{"formula": "Ag2AlBSe4", "sg": "I-4", "case": "silver monovacancy, Wyckoff position 2c at (0, 0.5, 0.25)", "xc": "r²SCAN with HSE06 band edges", "trap level Et − Ev (0/1-) [eV]": 0.12, "trap depth Ec − Et (0/1-) [eV]": 2.24}
{"formula": "Ga2GeSe", "sg": "I-42d", "case": "substitutional nitrogen on the selenium site", "xc": "r²SCAN with HSE06 band edges", "trap level Et − Ev (0/1-) [eV]": 0.03, "trap depth Ec − Et (0/1-) [eV]": 1.17}
{"formula": "BaZnPF", "sg": "P4/nmm", "case": "barium monovacancy", "xc": "HSE06", "trap level Et − Ev (0/1-) [eV]": 0.05, "trap depth Ec − Et (0/1-) [eV]": 1.18, "trap level Et − Ev (1-/2-) [eV]": 0.19, "trap depth Ec − Et (1-/2-) [eV]": 1.04}
{"formula": "sinoite (Si2N2O)", "case": "oxygen–silicon divacancy (V_O–V_Si)", "xc": "r2SCAN", "remark": "v_O–v_Si(-3) may not be converged", "trap level Et − Ev (2-/3-) [eV]": 3.44}
{"formula": "Ba3Al3As5", "sg": "R-3c", "case": "arsenic-on-aluminum antisite, Wyckoff site 36f, x = 0.03, y = 0.48, z = 0.05", "xc": "DD-RSH-CAM", "remark": "further charges may be stable", "trap level Et − Ev (2+/0) [eV]": 0.35, "trap depth Ec − Et (2+/0) [eV]": 1.74, "trap level Et − Ev (0/1-) [eV]": 1.41, "trap depth Ec − Et (0/1-) [eV]": 0.69, "trap level Et − Ev (1-/2-) [eV]": 1.41, "trap depth Ec − Et (1-/2-) [eV]": 0.69}
{"formula": "Hf3O3N2", "sg": "Cm", "case": "substitutional manganese on the hafnium site, Wyckoff position 2a (0.05, 0, 0.68)", "xc": "HSE06", "trap level Et − Ev (1-/2-) [eV]": 2.39, "trap depth Ec − Et (1-/2-) [eV]": 2.04}
{"formula": "Sn2O(CN2)", "sg": "Pccn", "case": "oxygen monovacancy", "xc": "r²SCAN with HSE06 band edges", "remark": "further charges may be stable", "trap level Et − Ev (2+/1+) [eV]": 0.40, "trap depth Ec − Et (2+/1+) [eV]": 1.60, "trap level Et − Ev (1+/0) [eV]": 0.58, "trap depth Ec − Et (1+/0) [eV]": 1.42}
{"formula": "Ta2RuPtSn2", "sg": "I-42d", "case": "N on Sn's site", "xc": "r²SCAN with HSE06 band edges", "trap level Et − Ev (2-/3-) [eV]": 1.05, "trap depth Ec − Et (2-/3-) [eV]": 0.39}